| Crystal | Symmetry | Case | Functional | Remark | Result |
|---|---|---|---|---|---|
| HfSiO4 | I41/amd | Al on Si's site next to N on O's site, charge +3, spin 1/2, about C1 symmetry, nucleus: N with 1 O at 1.16 Å, part of the defect and with the most spin | DFT-HSE06 | - | isotropic hyperfine parameter A_iso of ¹⁴N 20.5 MHz; ¹⁴N anisotropic hyperfine constant b (A∥ = a + 2b) 42.3 MHz; quadrupolar coupling constant CQ for nitrogen-14 7.42 MHz; ηQ 0.35; integrated spin magnetization in the atom's Voronoi volume 0.707 electrons; integrated s spin density inside the atomic PAW sphere 0.015 electrons |
| wurtzite AlN | - | N-site vacancy complexed with substitutional Y on the Al site, charge 0, spin 1/2, about Cs symmetry, nucleus: N with 4 Al at 1.92 to 1.93 Å and 1 Y at 2.85 Å, 2.85 Å from the atom with the most spin | DFT-HSE06 | - | isotropic hyperfine parameter A_iso of ¹⁴N 22.1 MHz; ¹⁴N anisotropic hyperfine constant b (A∥ = a + 2b) 2.31 MHz; quadrupolar coupling constant CQ for nitrogen-14 0.34 MHz; ηQ 0.15; integrated spin magnetization in the atom's Voronoi volume 0.054 electrons; integrated s spin density inside the atomic PAW sphere 0.007 electrons |
| wurtzite GaN | P63mc | substitutional In on the Ga site complexed with substitutional Ca on the Ga site, charge +1, spin 1, about Cs symmetry, nucleus: N with 4 Ga at 1.93 to 1.95 Å, 2.89 Å from the atom with the most spin, mean of 2 alike | r2SCAN on HSE06 geometries | in a test radical the isotropic part was over 25% off the all-electron value | isotropic hyperfine parameter A_iso of ¹⁴N 2.12 MHz; ¹⁴N anisotropic hyperfine constant b (A∥ = a + 2b) 1.79 MHz |
| BN | F-43m | substitutional Fe on the B site, charge -1, spin 2, about D2d symmetry, nucleus: N with 3 B at 1.50 to 1.51 Å and 1 Fe at 1.84 Å, 1.84 Å from the atom with the most spin, mean of 4 alike | DD-PBE0 on HSE06 geometries | - | isotropic hyperfine parameter A_iso of ¹⁴N 0.33 MHz; ¹⁴N anisotropic hyperfine constant b (A∥ = a + 2b) 1.11 MHz; quadrupolar coupling constant CQ for nitrogen-14 -2.45 MHz; integrated spin magnetization in the atom's Voronoi volume 0.086 electrons |
| β-Si3N4 | - | substitutional Tc on the Si site, charge +1, spin 1, about Cs symmetry, nucleus: N with 2 Si at 1.76 Å and 1 Tc at 1.92 Å, 1.92 Å from the atom with the most spin | DFT-HSE06 | - | isotropic hyperfine parameter A_iso of ¹⁴N -1.15 MHz; ¹⁴N anisotropic hyperfine constant b (A∥ = a + 2b) 2.87 MHz; quadrupolar coupling constant CQ for nitrogen-14 -1.54 MHz; ηQ 0.49; integrated spin magnetization in the atom's Voronoi volume 0.140 electrons; integrated s spin density inside the atomic PAW sphere 0.001 electrons |
| Si2N2O | Cmc21 | substitutional B on the Si site complexed with substitutional Al on the Si site, charge +1, spin 3/2, about C1 symmetry, nucleus: N with 1 B at 1.66 Å and 2 Si at 1.81 to 1.82 Å, 2.58 Å from the atom with the most spin | DFT-HSE06 | - | isotropic hyperfine parameter A_iso of ¹⁴N 10.8 MHz; ¹⁴N anisotropic hyperfine constant b (A∥ = a + 2b) 12.2 MHz; quadrupolar coupling constant CQ for nitrogen-14 3.64 MHz; ηQ 0.08; integrated spin magnetization in the atom's Voronoi volume 0.785 electrons; integrated s spin density inside the atomic PAW sphere 0.021 electrons |
| monoclinic ZrO2 | P21/c | substitutional N on the O site complexed with substitutional Ga on the Zr site, charge -1, spin 1/2, on the O site with 3 Zr at a mean 2.09 Å, about C1 symmetry, nucleus: N with 1 Ga at 1.98 Å and 2 Zr at 2.20 to 2.21 Å, part of the defect and with the most spin | PBEsol on HSE06 geometries | this charge is never the stable one | isotropic hyperfine parameter A_iso of ¹⁴N 17.5 MHz; ¹⁴N anisotropic hyperfine constant b (A∥ = a + 2b) 34.9 MHz; quadrupolar coupling constant CQ for nitrogen-14 5.41 MHz; integrated spin magnetization in the atom's Voronoi volume 0.823 electrons |
| ordered Hf0.5Zr0.5O2 | Pc | substitutional N on the O site complexed with substitutional La on the Hf site, polar orthorhombic phase, Hf and Zr in alternate (001) planes, charge +1, spin 1/2, on the O site with 2 Hf and 2 Zr at a mean 2.19 Å, about C1 symmetry, nucleus: N with 1 O at 1.36 Å, 1 Hf at 2.15 Å, 1 Zr at 2.15 Å and 1 La at 2.64 Å, part of the defect and with the most spin | r2SCAN on HSE06 geometries | this charge is never the stable one; in a test radical the isotropic part was over 25% off the all-electron value | isotropic hyperfine parameter A_iso of ¹⁴N 43.6 MHz; ¹⁴N anisotropic hyperfine constant b (A∥ = a + 2b) 35.4 MHz |
| C | Fd-3m | Be on C's site next to N on C's site, charge +1, spin 1, about C3v symmetry, nucleus: N with 3 C at 1.51 Å and 1 Be at 1.59 Å, part of the defect, 2.75 Å from the atom with the most spin | PBEsol on HSE06 geometries | - | isotropic hyperfine parameter A_iso of ¹⁴N -1.08 MHz; ¹⁴N anisotropic hyperfine constant b (A∥ = a + 2b) -0.12 MHz; quadrupolar coupling constant CQ for nitrogen-14 -4.81 MHz; integrated spin magnetization in the atom's Voronoi volume 0.009 electrons |
| monoclinic HfO2 | P21/c | N on O's site next to interstitial Cu, charge -1, spin 1/2, on the O site with 4 Hf at a mean 2.20 Å, about C1 symmetry, nucleus: N with 1 Cu at 2.11 Å and 4 Hf at 2.14 to 2.22 Å, part of the defect, 2.11 Å from the atom with the most spin | DD-PBE0 on HSE06 geometries | this charge is never the stable one | isotropic hyperfine parameter A_iso of ¹⁴N 0.55 MHz; ¹⁴N anisotropic hyperfine constant b (A∥ = a + 2b) 0.56 MHz; quadrupolar coupling constant CQ for nitrogen-14 1.16 MHz; integrated spin magnetization in the atom's Voronoi volume 0.011 electrons |